Calculations on a pair of neutral Tc and Tl atoms in vacuum (lowest-energy state found, classical scattering from the repulsive branch, Tl incident on Tc at rest, as a function of laboratory energy) with scalar-relativistic r2SCAN (remark: not checked against measurements) yield a nuclear stopping cross-section Sn(E) at E = 309 eV of 761 eV Å², a nuclear stopping cross-section Sn(E) at E = 926 eV of 1460 eV Å², a nuclear stopping cross-section Sn(E) at E = 3087 eV of 2810 eV Å² and a nuclear stopping cross-section Sn(E) at E = 9262 eV of 4740 eV Å².

With scalar-relativistic r2SCAN, we obtain for a pair of neutral Mg and Pb atoms in vacuum (lowest-energy state found, classical scattering from the repulsive branch, Mg incident on Pb at rest, as a function of laboratory energy) (remark: not checked against measurements) a nuclear stopping cross-section Sn(E) at E = 112 eV of 86.7 eV Å², a nuclear stopping cross-section Sn(E) at E = 335 eV of 158 eV Å², a nuclear stopping cross-section Sn(E) at E = 1117 eV of 269 eV Å² and a nuclear stopping cross-section Sn(E) at E = 3352 eV of 401 eV Å².

Calculations on an isolated pair of neutral P and Pb atoms (lowest electronic state found, classical scattering by the repulsive part of the potential, P striking Pb at rest, by laboratory energy) with scalar-relativistic r2SCAN (remark: not checked against measurements) yield a nuclear stopping cross-section Sn(E) at E = 115 eV of 113 eV Å², a nuclear stopping cross-section Sn(E) at E = 345 eV of 209 eV Å², a nuclear stopping cross-section Sn(E) at E = 1149 eV of 375 eV Å² and a nuclear stopping cross-section Sn(E) at E = 3448 eV of 567 eV Å².

With scalar-relativistic r2SCAN, we obtain for a pair of neutral Sc and Ag atoms in vacuum (lowest-energy state found, classical scattering from the repulsive branch, Ag incident on Sc at rest, as a function of laboratory energy) (remark: not checked against measurements) a nuclear stopping cross-section Sn(E) at E = 340 eV of 569 eV Å², a nuclear stopping cross-section Sn(E) at E = 1020 eV of 1050 eV Å², a nuclear stopping cross-section Sn(E) at E = 3399 eV of 1930 eV Å² and a nuclear stopping cross-section Sn(E) at E = 10198 eV of 2950 eV Å².

Calculations on a system of two uncharged Tc atoms in free space (lowest electronic state found, classical scattering by the repulsive part of the potential, Tc striking Tc at rest, by laboratory energy) with scalar-relativistic r2SCAN (remark: not checked against measurements) yield a nuclear stopping cross-section Sn(E) at E = 200 eV of 435 eV Å², a nuclear stopping cross-section Sn(E) at E = 600 eV of 889 eV Å², a nuclear stopping cross-section Sn(E) at E = 2000 eV of 1760 eV Å² and a nuclear stopping cross-section Sn(E) at E = 6000 eV of 2830 eV Å².

Calculations on a pair of neutral N and O atoms in vacuum (lowest-energy state found, classical scattering from the repulsive branch, N incident on O at rest, as a function of laboratory energy) with scalar-relativistic r2SCAN (remark: not checked against measurements) yield a nuclear stopping cross-section Sn(E) at E = 188 eV of 106 eV Å², a nuclear stopping cross-section Sn(E) at E = 563 eV of 184 eV Å², a nuclear stopping cross-section Sn(E) at E = 1875 eV of 246 eV Å² and a nuclear stopping cross-section Sn(E) at E = 5626 eV of 247 eV Å².

Calculations on a pair of neutral N and Sn atoms in vacuum (lowest-energy state found, classical scattering from the repulsive branch, Sn incident on N at rest, as a function of laboratory energy) with scalar-relativistic r2SCAN (remark: not checked against measurements) yield a nuclear stopping cross-section Sn(E) at E = 948 eV of 524 eV Å², a nuclear stopping cross-section Sn(E) at E = 2843 eV of 907 eV Å², a nuclear stopping cross-section Sn(E) at E = 9475 eV of 1480 eV Å² and a nuclear stopping cross-section Sn(E) at E = 28425 eV of 1980 eV Å².

Calculations on a pair of neutral Sc and Ta atoms in vacuum (lowest-energy state found, classical scattering from the repulsive branch, Sc incident on Ta at rest, as a function of laboratory energy) with scalar-relativistic r2SCAN (remark: not checked against measurements) yield a nuclear stopping cross-section Sn(E) at E = 125 eV of 163 eV Å², a nuclear stopping cross-section Sn(E) at E = 375 eV of 311 eV Å², a nuclear stopping cross-section Sn(E) at E = 1248 eV of 579 eV Å² and a nuclear stopping cross-section Sn(E) at E = 3745 eV of 919 eV Å².

Calculations on an isolated pair of neutral Ag and Pb atoms (lowest electronic state found, classical scattering by the repulsive part of the potential, Ag striking Pb at rest, by laboratory energy) with scalar-relativistic r2SCAN (remark: not checked against measurements) yield a nuclear stopping cross-section Sn(E) at E = 152 eV of 397 eV Å², a nuclear stopping cross-section Sn(E) at E = 456 eV of 788 eV Å², a nuclear stopping cross-section Sn(E) at E = 1521 eV of 1510 eV Å² and a nuclear stopping cross-section Sn(E) at E = 4562 eV of 2550 eV Å².

With scalar-relativistic r2SCAN, we obtain for a pair of neutral Cl and Rb atoms in vacuum (lowest-energy state found, classical scattering from the repulsive branch, Cl incident on Rb at rest, as a function of laboratory energy) (remark: not checked against measurements) a nuclear stopping cross-section Sn(E) at E = 141 eV of 248 eV Å², a nuclear stopping cross-section Sn(E) at E = 424 eV of 431 eV Å², a nuclear stopping cross-section Sn(E) at E = 1415 eV of 680 eV Å² and a nuclear stopping cross-section Sn(E) at E = 4244 eV of 972 eV Å².

With scalar-relativistic r2SCAN, we obtain for an isolated pair of neutral Pd and Xe atoms (lowest electronic state found, classical scattering by the repulsive part of the potential, Xe striking Pd at rest, by laboratory energy) (remark: not checked against measurements) a nuclear stopping cross-section Sn(E) at E = 223 eV of 592 eV Å², a nuclear stopping cross-section Sn(E) at E = 670 eV of 1180 eV Å², a nuclear stopping cross-section Sn(E) at E = 2234 eV of 2240 eV Å² and a nuclear stopping cross-section Sn(E) at E = 6701 eV of 3630 eV Å².

With scalar-relativistic r2SCAN, we obtain for a pair of neutral Rb and Te atoms in vacuum (lowest-energy state found, classical scattering from the repulsive branch, Rb incident on Te at rest, as a function of laboratory energy) (remark: not checked against measurements) a nuclear stopping cross-section Sn(E) at E = 167 eV of 452 eV Å², a nuclear stopping cross-section Sn(E) at E = 501 eV of 823 eV Å², a nuclear stopping cross-section Sn(E) at E = 1670 eV of 1490 eV Å² and a nuclear stopping cross-section Sn(E) at E = 5009 eV of 2340 eV Å².

Calculations on a pair of neutral F and Ca atoms in vacuum (lowest-energy state found, classical scattering from the repulsive branch, Ca incident on F at rest, as a function of laboratory energy) with scalar-relativistic r2SCAN (remark: not checked against measurements) yield a nuclear stopping cross-section Sn(E) at E = 311 eV of 300 eV Å², a nuclear stopping cross-section Sn(E) at E = 933 eV of 521 eV Å², a nuclear stopping cross-section Sn(E) at E = 3110 eV of 822 eV Å² and a nuclear stopping cross-section Sn(E) at E = 9329 eV of 991 eV Å².

Calculations on a pair of neutral Cd and I atoms in vacuum (lowest-energy state found, classical scattering from the repulsive branch, Cd incident on I at rest, as a function of laboratory energy) with scalar-relativistic r2SCAN (remark: not checked against measurements) yield a nuclear stopping cross-section Sn(E) at E = 189 eV of 520 eV Å², a nuclear stopping cross-section Sn(E) at E = 566 eV of 1020 eV Å², a nuclear stopping cross-section Sn(E) at E = 1886 eV of 1940 eV Å² and a nuclear stopping cross-section Sn(E) at E = 5657 eV of 3130 eV Å².

With scalar-relativistic r2SCAN, we obtain for an isolated pair of neutral Cu and Ag atoms (lowest electronic state found, classical scattering by the repulsive part of the potential, Cu striking Ag at rest, by laboratory energy) (remark: not checked against measurements) a nuclear stopping cross-section Sn(E) at E = 159 eV of 314 eV Å², a nuclear stopping cross-section Sn(E) at E = 477 eV of 593 eV Å², a nuclear stopping cross-section Sn(E) at E = 1589 eV of 1070 eV Å² and a nuclear stopping cross-section Sn(E) at E = 4767 eV of 1750 eV Å².

Calculations on a pair of neutral Sr and Zr atoms in vacuum (lowest-energy state found, classical scattering from the repulsive branch, Sr incident on Zr at rest, as a function of laboratory energy) with scalar-relativistic r2SCAN (remark: not checked against measurements) yield a nuclear stopping cross-section Sn(E) at E = 196 eV of 492 eV Å², a nuclear stopping cross-section Sn(E) at E = 588 eV of 916 eV Å², a nuclear stopping cross-section Sn(E) at E = 1960 eV of 1600 eV Å² and a nuclear stopping cross-section Sn(E) at E = 5881 eV of 2490 eV Å².

With scalar-relativistic r2SCAN, we obtain for a pair of neutral Sn and Xe atoms in vacuum (lowest-energy state found, classical scattering from the repulsive branch, Sn incident on Xe at rest, as a function of laboratory energy) (remark: not checked against measurements) a nuclear stopping cross-section Sn(E) at E = 190 eV of 575 eV Å², a nuclear stopping cross-section Sn(E) at E = 571 eV of 1080 eV Å², a nuclear stopping cross-section Sn(E) at E = 1904 eV of 2030 eV Å² and a nuclear stopping cross-section Sn(E) at E = 5712 eV of 3230 eV Å².

Calculations on a pair of neutral F and Ni atoms in vacuum (lowest-energy state found, classical scattering from the repulsive branch, F incident on Ni at rest, as a function of laboratory energy) with scalar-relativistic r2SCAN (remark: not checked against measurements) yield a nuclear stopping cross-section Sn(E) at E = 132 eV of 110 eV Å², a nuclear stopping cross-section Sn(E) at E = 397 eV of 189 eV Å², a nuclear stopping cross-section Sn(E) at E = 1324 eV of 309 eV Å² and a nuclear stopping cross-section Sn(E) at E = 3971 eV of 426 eV Å².

Calculations on a pair of neutral Ge and Ru atoms in vacuum (lowest-energy state found, classical scattering from the repulsive branch, Ge incident on Ru at rest, as a function of laboratory energy) with scalar-relativistic r2SCAN (remark: not checked against measurements) yield a nuclear stopping cross-section Sn(E) at E = 172 eV of 360 eV Å², a nuclear stopping cross-section Sn(E) at E = 516 eV of 688 eV Å², a nuclear stopping cross-section Sn(E) at E = 1719 eV of 1240 eV Å² and a nuclear stopping cross-section Sn(E) at E = 5156 eV of 2020 eV Å².

With scalar-relativistic r2SCAN, we obtain for a pair of neutral Tc and Te atoms in vacuum (lowest-energy state found, classical scattering from the repulsive branch, Tc incident on Te at rest, as a function of laboratory energy) (remark: not checked against measurements) a nuclear stopping cross-section Sn(E) at E = 177 eV of 475 eV Å², a nuclear stopping cross-section Sn(E) at E = 530 eV of 909 eV Å², a nuclear stopping cross-section Sn(E) at E = 1767 eV of 1670 eV Å² and a nuclear stopping cross-section Sn(E) at E = 5302 eV of 2730 eV Å².

Calculations on a pair of neutral C and Ar atoms in vacuum (lowest-energy state found, classical scattering from the repulsive branch, Ar incident on C at rest, as a function of laboratory energy) with scalar-relativistic r2SCAN (remark: not checked against measurements) yield a nuclear stopping cross-section Sn(E) at E = 433 eV of 318 eV Å², a nuclear stopping cross-section Sn(E) at E = 1298 eV of 513 eV Å², a nuclear stopping cross-section Sn(E) at E = 4326 eV of 676 eV Å² and a nuclear stopping cross-section Sn(E) at E = 12978 eV of 775 eV Å².

Calculations on a pair of neutral N and Cu atoms in vacuum (lowest-energy state found, classical scattering from the repulsive branch, Cu incident on N at rest, as a function of laboratory energy) with scalar-relativistic r2SCAN (remark: not checked against measurements) yield a nuclear stopping cross-section Sn(E) at E = 554 eV of 329 eV Å², a nuclear stopping cross-section Sn(E) at E = 1661 eV of 563 eV Å², a nuclear stopping cross-section Sn(E) at E = 5537 eV of 929 eV Å² and a nuclear stopping cross-section Sn(E) at E = 16610 eV of 1190 eV Å².

Calculations on an isolated pair of neutral Be and I atoms (lowest electronic state found, classical scattering by the repulsive part of the potential, I striking Be at rest, by laboratory energy) with scalar-relativistic r2SCAN (remark: not checked against measurements) yield a nuclear stopping cross-section Sn(E) at E = 1508 eV of 506 eV Å², a nuclear stopping cross-section Sn(E) at E = 4524 eV of 801 eV Å² and a nuclear stopping cross-section Sn(E) at E = 15081 eV of 1170 eV Å².

With scalar-relativistic r2SCAN, we obtain for a pair of neutral Mn and Kr atoms in vacuum (lowest-energy state found, classical scattering from the repulsive branch, Kr incident on Mn at rest, as a function of laboratory energy) (remark: not checked against measurements) a nuclear stopping cross-section Sn(E) at E = 253 eV of 477 eV Å², a nuclear stopping cross-section Sn(E) at E = 758 eV of 875 eV Å², a nuclear stopping cross-section Sn(E) at E = 2525 eV of 1550 eV Å² and a nuclear stopping cross-section Sn(E) at E = 7576 eV of 2310 eV Å².